Simulation summary

At the DFT-PBEsol level, Cu$_2$Ag$_3$Cl$_5$ in C2/m ((010) biaxial strain, ε = -1%) (remark: doubtful) shows a mean in-plane stress, positive in tension of -0.379 GPa.

At the MACE-MPA-0+D3(BJ) (machine-learned potential) level, ZnSiO$_3$ in Ibam ((001) biaxial strain, ε = +3%) (remark: doubtful: it relaxed to a cell whose proportions differ from the given one's by over 8%) shows a mean in-plane stress, positive in tension of 2.158 GPa.

At the DFT-PBE level, AlCuRbN$_2$ in P$\bar{4}$m2 ((001) biaxial strain, ε = +1%) (remark: doubtful) shows a mean in-plane stress, positive in tension of 1.226 GPa.

According to DFT-PBE, cassiterite (SnO$_2$) (+3% (001) biaxial strain, out-of-plane dimension fixed) has a mean in-plane stress, positive in tension of 8.398 GPa.

According to DFT-PBE, SiO$_2$ in C2 (+2% (001) biaxial strain, out-of-plane dimension fixed) has a mean in-plane stress, positive in tension of 2.832 GPa.

At the DFT-PBEsol level, stannite CoCu$_2$SiS$_4$ ((001) biaxial strain, ε = -0.8%) (remark: doubtful) shows a mean in-plane stress, positive in tension of -0.955 GPa.

At the DFT-PBEsol level, Pt2Ru2GeSi3 in Pm (+3% biaxial strain in the (001) plane) shows a mean in-plane stress, positive in tension of 8.327 GPa.

At the DFT-PBE level, SnCuAg$_2$ in P2$_1$/m ((001) biaxial strain, ε = -2.4%) shows a mean in-plane stress, positive in tension of -1.359 GPa.

At the DFT-PBE level, Cu$_3$Rh in Cmmm ((001) biaxial strain, ε = +0.75%) (remark: doubtful) shows a mean in-plane stress, positive in tension of 2.028 GPa.

At the DFT-PBEsol level, zinc-blende ZnS ((111) biaxial strain, ε = +1%) (remark: doubtful) shows a mean in-plane stress, positive in tension of 1.371 GPa.

At the DFT-PBE level, InF$_3$ in Pm$\bar{3}$m (-3% (110) biaxial strain, out-of-plane dimension fixed) shows a mean in-plane stress, positive in tension of -6.754 GPa.

According to DFT-PBE, Sr2ZnMoO6 in Fm-3m (-3% biaxial strain in the (110) plane, other dimensions held) has a mean in-plane stress, positive in tension of -11.10 GPa.

According to RPBE, cuprite (Cu$_2$O) ((001) biaxial strain, ε = +2.4%) (remark: doubtful) has a mean in-plane stress, positive in tension of 1.378 GPa.

At the DFT-r2SCAN level, Na$_2$Sb$_4$O$_{11}$ in R$\bar{3}$c ((10$\bar{1}$0) biaxial strain, ε = +2%) shows a mean in-plane stress, positive in tension of 4.678 GPa.

According to DFT-r2SCAN, ordered Ba$_{0.5}$Sr$_{0.5}$HfO$_3$ in P4/mmm ((001) biaxial strain, ε = +1.5%) has a mean in-plane stress, positive in tension of 5.638 GPa.

According to DFT-PBE, Sn$_8$AuPd in C222 ((100) biaxial strain, ε = +3%) has a mean in-plane stress, positive in tension of 1.550 GPa.